## Mg2BeCdS4 (R3m, No. 160), Ag_Cd center (site 1 of 2), 1 in 6
DFT (r2SCAN) results
unit cell dimension a: 3.876 Å
lattice parameter c: 77.80 Å
average bond length at the dopant site (4 nearest neighbors): 2.468 Å
relative change in volume per atom: -0.562 %

## AgCuInGaTe4 (I-4, No. 82)
DFT (r2SCAN) results
unit cell dimension a: 6.292 Å
lattice parameter c: 12.33 Å

## TiW2 (I4/mmm, No. 139)
DFT (r2SCAN) results
unit cell dimension a: 3.164 Å
lattice parameter c: 9.550 Å
D_calc: 14.44 g/cc
mean distance to the closest neighbouring atom: 2.711 Å
shortest interatomic contact: 2.676 Å

## TiW3N4 (Imm2, No. 44)
DFT (r2SCAN) results
unit cell dimension a: 2.859 Å
lattice parameter b: 11.29 Å
lattice parameter c: 4.951 Å